DFT results

compound	theory	remark	result
Zn adatom on Ti(0001)	transition-state theory on PBEsol	the same calculation in r2SCAN+rVV10 missed its lab check on barriers; the program warned about an electronic state	surface-diffusion hop rate per path, lowest-barrier direction, 25 °C 8.1e+10 s⁻¹
single Co adatom on a 1-ML pseudomorphic Pt overlayer on Ir(111)	transition-state theory on PBEsol with r2SCAN+rVV10's prefactor	not checked against measurements; the added element's arrangement is assumed	surface-diffusion hop rate per path, lowest-barrier direction, 25 °C 3.9e+09 s⁻¹; surface-diffusion hop rate per path, lowest-barrier direction, 100 °C 1.2e+10 s⁻¹; surface-diffusion hop rate per path, lowest-barrier direction, 250 °C 4.2e+10 s⁻¹
one adsorbed gallium atom on a dimerized Si(100)-(2×1) surface whose dimer atoms each carry a single hydrogen atom	transition-state theory on r2SCAN+rVV10	this method missed its lab check on barriers	surface-diffusion hop rate per path, lowest-barrier direction, 25 °C 1.4e+10 s⁻¹; surface-diffusion hop rate per path, lowest-barrier direction, 100 °C 3.8e+10 s⁻¹
Bi adatom on Os(0001)	transition-state theory on r2SCAN+rVV10	this method missed its lab check on barriers; only a scale, as the barrier is under 3 kT	surface-diffusion hop rate per path, lowest-barrier direction, 400 °C 7e+10 s⁻¹
Rh adatom (single) on Rh(111), top layer Rh_3Sb in composition	transition-state theory on RPBE with PBEsol's prefactor	not checked against measurements; the added element's arrangement is assumed	surface-diffusion hop rate per path, lowest-barrier direction, 25 °C 3.8e+09 s⁻¹; surface-diffusion hop rate per path, lowest-barrier direction, 100 °C 1.3e+10 s⁻¹; surface-diffusion hop rate per path, lowest-barrier direction, 250 °C 5.4e+10 s⁻¹
a single Ag adatom on Ru(10-10)	transition-state theory on RPBE with PBEsol's prefactor	the same calculation in r2SCAN+rVV10 missed its lab check on barriers; the program warned about an electronic state; the slab's magnetism may be an artefact; only a scale, as the barrier is under 3 kT	surface-diffusion hop rate per path, lowest-barrier direction, 250 °C 2.3e+11 s⁻¹; surface-diffusion hop rate per path, lowest-barrier direction, 400 °C 4.2e+11 s⁻¹
single Co adatom on a 1-ML pseudomorphic Ni overlayer on Cu(111)	transition-state theory on PBEsol	not checked against measurements; the added element's arrangement is assumed; only a scale, as the barrier is under 3 kT	surface-diffusion hop rate per path, lowest-barrier direction, 250 °C 1.9e+11 s⁻¹; surface-diffusion hop rate per path, lowest-barrier direction, 400 °C 3.6e+11 s⁻¹
Zr adatom on Al(111)	transition-state theory on r2SCAN+rVV10	this method missed its lab check on barriers	surface-diffusion hop rate per path, lowest-barrier direction, 25 °C 2e+10 s⁻¹; surface-diffusion hop rate per path, lowest-barrier direction, 100 °C 4.8e+10 s⁻¹
isolated W adatom on Ta(110) whose top layer contains Ag at a fraction of 1/4	transition-state theory on RPBE with r2SCAN+rVV10's prefactor	not checked against measurements; the added element's arrangement is assumed	surface-diffusion hop rate per path, lowest-barrier direction, 25 °C 2.9e-11 s⁻¹; surface-diffusion hop rate per path, lowest-barrier direction, 100 °C 1.2e-06 s⁻¹; surface-diffusion hop rate per path, lowest-barrier direction, 250 °C 0.23 s⁻¹; surface-diffusion hop rate per path, lowest-barrier direction, 400 °C 190 s⁻¹
a single Ga adatom on Pt(111)	transition-state theory on r2SCAN+rVV10	this method missed its lab check on barriers; the program warned about an electronic state	surface-diffusion hop rate per path, lowest-barrier direction, 25 °C 2e+09 s⁻¹; surface-diffusion hop rate per path, lowest-barrier direction, 100 °C 8.3e+09 s⁻¹; surface-diffusion hop rate per path, lowest-barrier direction, 250 °C 4.3e+10 s⁻¹; surface-diffusion hop rate per path, lowest-barrier direction, 400 °C 1.1e+11 s⁻¹
a single Pt adatom on monolayer 1T-PtS2	transition-state theory on rev-vdW-DF2 with r2SCAN+rVV10's prefactor	the same calculation in r2SCAN+rVV10 missed its lab check on barriers	surface-diffusion hop rate per path, lowest-barrier direction, 25 °C 7.9e+09 s⁻¹; surface-diffusion hop rate per path, lowest-barrier direction, 100 °C 2.4e+10 s⁻¹; surface-diffusion hop rate per path, lowest-barrier direction, 250 °C 8.8e+10 s⁻¹
Pd adatom on Re(0001)	transition-state theory on RPBE with r2SCAN+rVV10's prefactor	the same calculation in r2SCAN+rVV10 missed its lab check on barriers	surface-diffusion hop rate per path, lowest-barrier direction, 25 °C 1.2e+07 s⁻¹; surface-diffusion hop rate per path, lowest-barrier direction, 100 °C 1.4e+08 s⁻¹; surface-diffusion hop rate per path, lowest-barrier direction, 250 °C 2.4e+09 s⁻¹; surface-diffusion hop rate per path, lowest-barrier direction, 400 °C 1.2e+10 s⁻¹
a single Nb adatom on Pd(100)	transition-state theory on RPBE with PBEsol's prefactor	the same calculation in r2SCAN+rVV10 missed its lab check on barriers; the adatom is metastable, as it's lower once it enters or rearranges the surface; the program warned about an electronic state; the slab's magnetism may be an artefact	surface-diffusion hop rate per path, lowest-barrier direction, 25 °C 6e-18 s⁻¹; surface-diffusion hop rate per path, lowest-barrier direction, 100 °C 5.9e-12 s⁻¹; surface-diffusion hop rate per path, lowest-barrier direction, 250 °C 4e-05 s⁻¹; surface-diffusion hop rate per path, lowest-barrier direction, 400 °C 0.25 s⁻¹
a single Ru adatom on Au(111) under 3% of biaxial tension	transition-state theory on r2SCAN+rVV10	not checked against measurements; the adatom is metastable, as it's lower once it enters or rearranges the surface	surface-diffusion hop rate per path, lowest-barrier direction, 25 °C 3.2e+10 s⁻¹; surface-diffusion hop rate per path, lowest-barrier direction, 100 °C 7.8e+10 s⁻¹
atomic Sb on a single HfS2 sheet (1T polytype, isolated adatom)	transition-state theory on r2SCAN+rVV10	this method missed its lab check on barriers; may depend on the cell and k-mesh; the prefactor is assumed, and may be tenfold off	surface-diffusion hop rate per path, lowest-barrier direction, 25 °C 1.4e+09 s⁻¹; surface-diffusion hop rate per path, lowest-barrier direction, 100 °C 9.7e+09 s⁻¹; surface-diffusion hop rate per path, lowest-barrier direction, 250 °C 9.3e+10 s⁻¹; surface-diffusion hop rate per path, lowest-barrier direction, 400 °C 3.4e+11 s⁻¹
single Ge atom adsorbed on monolayer MoTe2	transition-state theory on rev-vdW-DF2 with r2SCAN+rVV10's prefactor	the same calculation in r2SCAN+rVV10 missed its lab check on barriers; functionals disagree on its spin; only a scale, as the barrier is under 3 kT	surface-diffusion hop rate per path, lowest-barrier direction, 100 °C 2e+10 s⁻¹; surface-diffusion hop rate per path, lowest-barrier direction, 250 °C 4.4e+10 s⁻¹; surface-diffusion hop rate per path, lowest-barrier direction, 400 °C 6.9e+10 s⁻¹